Calculated properties

When Mg3Sc2Co2 [C2/m] (-2.4% uniaxial strain along [001]) is calculated with LDA, the electronic density of states near the Fermi level (within about 0.2 eV) is 0.694 states/eV per atom.

We ran rev-vdW-DF2 on ordered SnSe0.75Te0.25 [Pm, No. 6] and found that its volume is 29 Å³ per atom.